Simulation summary

## Pt₆Cu₃Al in P2₁/m
DFT-r2SCAN results
Pt 5d PDOS per atom integrated over occupied states: 9.1
DOS-weighted average of E − E_F over occupied Pt 5d states: -3.35 eV
Cu 3d PDOS per atom integrated over occupied states: 9.7
DOS-weighted average of E − E_F over occupied Cu 3d states: -2.32 eV
Al 3p PDOS per atom integrated over occupied states: 2.2
DOS-weighted average of E − E_F over occupied Al 3p states: -4.99 eV

## Cr₃P in Pm3̄n
DFT-r2SCAN results
Cr 3d PDOS per atom integrated over occupied states: 5.3
DOS-weighted average of E − E_F over occupied Cr 3d states: -2.80 eV
P 3p PDOS per atom integrated over occupied states: 3.6
DOS-weighted average of E − E_F over occupied P 3p states: -6.16 eV

## Ti₃Co in Cmcm
DFT-r2SCAN results
Ti 3d PDOS per atom integrated over occupied states: 2.9
DOS-weighted average of E − E_F over occupied Ti 3d states: -1.46 eV
Co 3d PDOS per atom integrated over occupied states: 7.9
DOS-weighted average of E − E_F over occupied Co 3d states: -2.31 eV

## PdAlTe₄ in C2/m
r2SCAN+rVV10 results
Pd 4d PDOS per atom integrated over occupied states: 9.1
DOS-weighted average of E − E_F over occupied Pd 4d states: -3.72 eV
Al 3p PDOS per atom integrated over occupied states: 2.0
Te 5s PDOS per atom integrated over occupied states: 1.8
DOS-weighted average of E − E_F over occupied Te 5s states: -11.23 eV
Te 5p PDOS per atom integrated over occupied states: 4.2

## SrFeAl₁₁ in C2/m
DFT-r2SCAN results
Fe 3d PDOS per atom integrated over occupied states: 7.0
DOS-weighted average of E − E_F over occupied Fe 3d states: -2.26 eV
Al 3p PDOS per atom integrated over occupied states: 2.2
DOS-weighted average of E − E_F over occupied Al 3p states: -4.10 eV

## K2Hg2PtCl8 in C2/m
r2SCAN+rVV10 results
K 3p PDOS per atom integrated over occupied states: 6.0
VBM-referenced center of mass of the occupied K 3p partial DOS: -12.53 eV
Hg 5d PDOS per atom integrated over occupied states: 9.9
VBM-referenced center of mass of the occupied Hg 5d partial DOS: -6.46 eV
Pt 5d PDOS per atom integrated over occupied states: 8.6
VBM-referenced center of mass of the occupied Pt 5d partial DOS: -1.41 eV

## tantalum hemicarbide in Pbcn
DFT-r2SCAN results
Ta 5d PDOS per atom integrated over occupied states: 3.9
DOS-weighted average of E − E_F over occupied Ta 5d states: -2.77 eV
C 2p PDOS per atom integrated over occupied states: 3.3
DOS-weighted average of E − E_F over occupied C 2p states: -4.48 eV

## La₄CTe₂S in P2/m
r2SCAN+rVV10 results
La 5d PDOS per atom integrated over occupied states: 2.0
La 4f PDOS per atom integrated over occupied states: 0.2
DOS-weighted average of E − E_F over occupied La 4f states: -2.13 eV
C 2p PDOS per atom integrated over occupied states: 3.2
DOS-weighted average of E − E_F over occupied C 2p states: -1.45 eV
Te 5s PDOS per atom integrated over occupied states: 1.6

## Ti₂NiPt₂CuAl₂ in P4̄m2
DFT-r2SCAN results
Cu 3d PDOS per atom integrated over occupied states: 9.7
DOS-weighted average of E − E_F over occupied Cu 3d states: -3.45 eV
Al 3p PDOS per atom integrated over occupied states: 2.6
DOS-weighted average of E − E_F over occupied Al 3p states: -3.93 eV

## MgZnSeS in P3m1
DFT-r2SCAN results
Zn 3d PDOS per atom integrated over occupied states: 10
VBM-referenced center of mass of the occupied Zn 3d partial DOS: -5.99 eV
Se 4p PDOS per atom integrated over occupied states: 5.4
VBM-referenced center of mass of the occupied Se 4p partial DOS: -1.62 eV
S 3p PDOS per atom integrated over occupied states: 5.3
VBM-referenced center of mass of the occupied S 3p partial DOS: -2.26 eV

## ScFeNiAl in F4̄3m
DFT-r2SCAN results
Sc 3d PDOS per atom integrated over occupied states: 2.0
DOS-weighted average of E − E_F over occupied Sc 3d states: -2.20 eV
Fe 3d PDOS per atom integrated over occupied states: 6.9
DOS-weighted average of E − E_F over occupied Fe 3d states: -2.05 eV
Ni 3d PDOS per atom integrated over occupied states: 8.9
DOS-weighted average of E − E_F over occupied Ni 3d states: -2.08 eV

## SrGa₃Sn in Imm2
DFT-r2SCAN results
Ga 4s PDOS per atom integrated over occupied states: 1.2
DOS-weighted average of E − E_F over occupied Ga 4s states: -6.41 eV
Ga 4p PDOS per atom integrated over occupied states: 2.2
DOS-weighted average of E − E_F over occupied Ga 4p states: -3.59 eV
Sn 5s PDOS per atom integrated over occupied states: 1.3
DOS-weighted average of E − E_F over occupied Sn 5s states: -7.95 eV